[r²SCAN+rVV10] interface between Pd(001) and LiF(001) (remark: this method failed a lab check: a work of adhesion's change between two substrates): W_sep = 0.490 J/m2, Wad (capped at 2γ_metal) = 0.494 J/m2, wetting angle θ = 140 deg
[r²SCAN+rVV10] Cs2PtCl6(110) covered by rhombohedral BaTiO3(11-20): W_sep = 0.273 J/m2, shortest interatomic distance across the interface = 2.82 angstrom, interface dipole potential step ΔV = 0.220 eV
[r²SCAN+rVV10] P-3c1 Mg4Ta2O9(0001) on R-3c TeO3(0001), fit 2: W_sep = 3.18 J/m2, shortest interatomic distance across the interface = 1.88 angstrom, interface dipole potential step ΔV = -3.49 eV
[r²SCAN+rVV10] Ba2ZnO3(001) covered by CuGaO2(01-12): W_sep = 1.10 J/m2, shortest interatomic distance across the interface = 1.84 angstrom, interface dipole potential step ΔV = 1.75 eV
[r²SCAN+rVV10] Pb(100) covered by Li(100), fit 2: W_sep = 1.26 J/m2, shortest interatomic distance across the interface = 2.82 angstrom, contact potential difference = -0.927 eV
[r²SCAN+rVV10] TiAl(101) covered by Mg(0001): W_sep = 2.04 J/m2, shortest interatomic distance across the interface = 2.71 angstrom, contact potential difference = -0.539 eV
[r²SCAN+rVV10] polar orthorhombic ZrO2(110) covered by Ni(100), fit 2 (remark: this method failed a lab check: work of separation): W_sep = 2.09 J/m2
[r²SCAN+rVV10] F-43m ZnSe(110) on Pnma ScAlO3(100): W_sep = 0.549 J/m2, shortest interatomic distance across the interface = 1.98 angstrom, interface dipole potential step ΔV = 0.808 eV
[r²SCAN+rVV10] body-centered cubic W(110) covered by NbGa3(001): W_sep = 4.77 J/m2, shortest interatomic distance across the interface = 2.58 angstrom, contact potential difference = -0.573 eV
[r²SCAN+rVV10] Ba3Nb2O8(0001) covered by Ni3B(010) (remark: this method failed a lab check: work of separation): W_sep = 1.22 J/m2
[r²SCAN+rVV10] Fm-3m Al(111) on R-3m Sb(0001): W_sep = 0.701 J/m2, shortest interatomic distance across the interface = 2.78 angstrom, contact potential difference = -0.144 eV
[r²SCAN+rVV10] rhombohedral Al2O3(0001) covered by Pd(111) (remark: this method failed a lab check: work of separation): W_sep = 1.62 J/m2
[r²SCAN+rVV10] SnSe(010) (Cmcm) covered by Nb3B4(001), fit 2 (remark: this method failed a lab check: work of separation): W_sep = 2.40 J/m2
[r²SCAN+rVV10] InP(111)B covered by Li2Se(111), fit 2: W_sep = 0.948 J/m2, shortest interatomic distance across the interface = 2.41 angstrom, interface dipole potential step ΔV = -2.04 eV
[r²SCAN+rVV10] Fmmm Rb2P3(111) on Pa-3 RuSe2(100): W_sep = 0.510 J/m2, shortest interatomic distance across the interface = 2.63 angstrom, interface dipole potential step ΔV = -1.97 eV
[r²SCAN+rVV10] Fm-3m Al(100) on Pbam Ru5Si3(010), fit 2: W_sep = 3.55 J/m2, shortest interatomic distance across the interface = 2.37 angstrom, contact potential difference = -0.424 eV